reaction MoBr<sub>4</sub>(g) + 8 SiH<sub>2</sub>I<sub>2</sub>(g) → MoSi<sub>2</sub>(s) + 4 SiI<sub>4</sub>(g) + 2 SiBr<sub>2</sub>(g) + 8 H<sub>2</sub>(g), per MoBr<sub>4</sub> consumed
functional: ωB97M-V with measured sublimation enthalpies and rev-vdW-DF2's formation energy of the solid
remark: this method missed its lab check
enthalpy change of the reaction at 298 K: -1.98 eV

a-InGaZnO<sub>4</sub> (cooling rate 270 K/ps), O atom (neighbours Ga at 1.86 Å (which has 4 O), In at 2.14 Å (4 O), In at 2.14 Å (5 O); 2.61 Å from the defect) at an O vacancy (charge +1; the missing O was bonded to 2 In, 1 Ga and 1 Zn; nearest metals Ga at 1.9 Å, Zn at 2.0 Å, In at 2.2 Å, In at 2.3 Å and Ga at 3.7 Å)
functional: LAK on r2SCAN geometries
remark: not checked against measurements; a learned potential made the glass; it may ionize in a larger cell; this form is never the stable one in HSE06
isotropic hyperfine interaction constant of the ¹⁷O nucleus: -123 MHz
smallest-magnitude principal component of the oxygen-17 hyperfine interaction: -118 MHz
intermediate-magnitude principal value of the ¹⁷O hyperfine tensor: -119 MHz
¹⁷O hyperfine tensor eigenvalue of greatest magnitude: -132 MHz

CCHCH<sub>2</sub>CCCHCHC adsorbed on the Ir(111) surface
functional: RPBE//rev-vdW-DF2
remark: the same calculation in rev-vdW-DF2 missed its lab check
formation energy w.r.t. CH<sub>4</sub>(g) + H<sub>2</sub>(g): 9.95 eV

bare, unpassivated (0001) surface of the α polymorph of Al<sub>2</sub>O<sub>3</sub>, surface Al atom (bonded to 3 O, and to Cl of the adsorbate; 0.3 Å above the adsorbate-free surface's top heavy atom) beside intact adsorbed BCl3, coverage 0.73 per nm²
functional: PBEsol ΔSCF on r2SCAN+rVV10 geometries
remark: its lab check passed, but had no case like this; at best metastable, as a reacted form is lower; a bond of the surface opens
aluminum 2p3/2 core-electron binding energy shift (ΔCEBE) from the same level in the substrate: 0.35 eV

bare Ge(100), with buckled dimers (p(2×2)), etch step (*Ge)2(*GeF)GeF → (*Ge)2GeF2 + *Ge (F moving from its neighbour; once the site has reacted with 1 F2), 1.28 nm² cell
functional: RPBE//r2SCAN+rVV10
remark: not checked against measurements
reaction energy: 1.15 eV

Y in place of Zr paired with a vacancy of O at the 180° domain wall on (010) in polar orthorhombic (Pca21) ZrO2, with the tetragonal pattern reversed and the polar layers in register, which is locally Pbca, charge +1, defect at (0, 0, 0) and (0.25, -0.25, 0.25) of the non-polar parent's cell, 3-fold O site, one defect per 54 Å² of wall, wall moving with oxygen crossing the cation plane
functional: r2SCAN+rVV10
remark: not checked against measurements; the defect's form is only metastable; uncorrected for its images' field, which can attract the wall
barrier to the wall stepping through the defect in the more favorable direction: 0.819 eV
migration barrier for the domain-wall step through the defect, harder direction: 0.901 eV
maximum cumulative energy rise as the domain wall passes the defect, easier direction: 0.882 eV
maximum cumulative energy rise as the domain wall passes the defect, harder direction: 0.901 eV

monoclinic β-Ga<sub>2</sub>O<sub>3</sub> (C2/m) with 4.17% of the Ga atoms replaced by Nb (1.6×10²¹ cm⁻³), periodic array of neutral dopants, site beside 6 O, at the undoped r2SCAN lattice, site symmetry m, no spin-orbit coupling
functional: HSE06 on r2SCAN geometries
remark: this method missed its lab check; dopant states pin the Fermi level, so the carrier count is an estimate
calculated ΔE<sub>g</sub> on doping (host-like band edges): 0.161 eV

interstitial H near the interface of HfO2 on Si(001), 6.9 Å into the amorphous HfO2 from interface 2, the lower (001) face of Si against HfO2, bonded to 1 O at charge +1, bonded to 2 Hf at charge -1
functional: HISS
remark: one site in one model; shallow levels aren't counted
defect charge stable across the Si bandgap: 1 e